Simulation summary

With DFT (r2SCAN), we obtain for AlW$_{2}$B$_{2}$ in No. 127 a ΔE$_{f}$ of -0.34 eV per atom.
Calculations on Ba$_{4}$O$_{3}$ in No. 221 with DFT (r2SCAN) yield a ΔE$_{f}$ of -2.29 eV per atom.
Calculations on Ti$_{2}$YO$_{5}$ in No. 31 with r2SCAN+U yield a ΔE$_{f}$ of -3.44 eV per atom.
Calculations on LiSc4Pd3Pt24 in P4/mmm (no spin) with DFT (r2SCAN) yield a ΔE$_{f}$ of -0.62 eV per atom.